First-principles data

Within scalar-relativistic r2SCAN, the osmium–iridium neutral-atom pair in isolation (lowest electronic state found, relative to the separated-atom limit) (remark: not checked against measurements; lacks spin-orbit coupling, which matters here) is found to have an interaction energy (1.1 Å apart) of 180.6 eV, an interaction energy (1.2 Å apart) of 108.5 eV, an interaction energy (1.3 Å apart) of 63.84 eV, an interaction energy (1.4 Å apart) of 36.40 eV, an interaction energy (1.5 Å apart) of 19.59 eV and an interaction energy (1.6 Å apart) of 9.392 eV.